Computed values

crystal & symmetry & case & functional & remark & result \\
\hline
In4SSeTe2 & Pm, #6 & - & PBE+D3(BJ) & - & volumetric mass density 5.427 g cm⁻³; average distance from each atom to its closest neighbor 2.669 angstrom; lattice parameter a 7.124 angstrom; b lattice parameter 4.157 angstrom; lattice parameter c 8.949 angstrom; conventional-cell β 107.6 ° \\
GeN8Si4Sn & Pm, #6 & S incorporated on the N sublattice (site 3 of 8), 1 in every 16 substituted & SCAN & doubtful: it includes the strain energy of another functional's geometry & energy of substitution 4.05 eV \\